Simulation summary

r2SCAN+rVV10 run on triclinic KSr₂LaGe₂Se₂S₆ (P1̄), spin polarization neglected finished: density = 3.82 g/cm³, cohesive energy = 4.47 eV/atom
r2SCAN run on tetragonal Na₂BeSiSe₄ (I4̄) finished: net magnetic moment = 0.00 μB per atom
r2SCAN+rVV10 run on monoclinic Bi₄Te₅S (Cm), (201̄)-oriented surface finished: surface energy = 0.40 J/m²
r2SCAN run on triclinic VW₈O₂₅ (P1̄) finished: formation energy = -2.33 eV per atom
r2SCAN run on tetragonal Sr₁₃Nd₃Al₈Ta₈O₄₈ (I4̄) (remark: 4f moments left out) finished: net magnetic moment = 0.03 μB per atom
r2SCAN run on orthorhombic Ca₅LaGe₃ (Imm2) finished: shear modulus = 24 GPa, Young's modulus = 60 GPa
r2SCAN run on beta-lithium gallate finished: formation energy = -2.22 eV per atom
r2SCAN run on TaWCoSn (I4/mmm) finished: formation energy = -0.04 eV per atom
r2SCAN run on rhombohedral RuCu (R3̄m) finished: bulk modulus = 223 GPa
r2SCAN+rVV10 run on monoclinic BiZnO₂Cl (P2₁/m) finished: shear modulus = 22 GPa, Young's modulus = 56 GPa
r2SCAN run on monoclinic YAsP₄ (P2₁/m) finished: bulk modulus = 69 GPa
r2SCAN+rVV10 run on monoclinic indium monoselenide (C2/m) finished: computed least direct gap = 1.04 eV [expt.: InSe (rhombohedral, R3m): smallest direct gap 1.35 eV]